With r²SCAN+rVV10, we obtain for Cs3AuIBr (P21/m) a formation energy of -1.3 eV atom⁻¹. With HSE06, we obtain for C4H12Cl3CuN2 (No. 15) a calculated minimum direct energy gap of 4.71 eV and a calculated band gap including spin-orbit coupling of 4.67 eV. With HSE06, we obtain for CeZnSbO (No. 129) a calculated minimum direct energy gap of 0.62 eV. With r2SCAN, we obtain for HfZr2InN (P4/mmm) a plasma energy of 1.95 eV, a √⟨v_F²⟩ of 2.01 ×10⁵ m/s, a ρλ of 28.2 ×10⁻¹⁶ Ω m², a minimum unscreened plasma frequency of 1.58 eV, a largest intraband plasma frequency of 2.11 eV and a ρ × λ (best axis) of 25.1 ×10⁻¹⁶ Ω m².